{"compound": "H-decorated V_O near the interface between the (001) face of monoclinic HfO2 and amorphous SiO2", "system": "2.5 Å inside the m-HfO2 layer, measured from interface 1", "method": "r²SCAN", "remark": "one site in one model; a metastable level in HSE06; the passivant doesn't stay bonded at the defect; a nearby site is lower; a lower state of another sort isn't counted; its depth differs with its charge; the same calculation in HSE06 missed its lab check", "transition level above valence band of monoclinic HfO2 (+2/+1) [eV]": 1.24}